Calculated properties

HSE06 gives gallium on the arsenic site near the HfO₂/GaAs(110) interface (3.1 Å into the GaAs from interface 1, the upper (110) face of GaAs against HfO2, at a site bonded to 4 Ga) (remark: one site in one model; a metastable level; this method missed its lab check; includes rebonding) a vertical transition level relative to the valence band maximum of GaAs, q = -1 → -2 of 0.98 eV, an E_rel (q: -1 → -2, after the vertical transition) of 0.40 eV, a vertical transition level relative to the valence band maximum of GaAs, q = -2 → -1 of 0.27 eV, an E_rel (q: -2 → -1, after the vertical transition) of 0.32 eV and a mass-weighted structural difference between the equilibrium geometries in charge states -1 and -2 of 4.9 amu^½ Å.
HSE06 gives the arsenic vacancy (V_As) close to the interface of gallium-terminated GaAs(001) with Al₂O₃ (4.7 Å into the GaAs from interface 1, the upper cation-terminated (001) face of GaAs against Al2O3, at a site bonded to 4 Ga) (remark: one site in one model; a metastable level; this method missed its lab check; includes rebonding) a vertical transition level relative to the valence band maximum of GaAs, q = +1 → 0 of 1.26 eV, an E_rel (q: +1 → 0, after the vertical transition) of 0.54 eV, a vertical transition level relative to the valence band maximum of GaAs, q = 0 → +1 of 0.27 eV, an E_rel (q: 0 → +1, after the vertical transition) of 0.44 eV and a mass-weighted structural difference between the equilibrium geometries in charge states +1 and 0 of 6.0 amu^½ Å.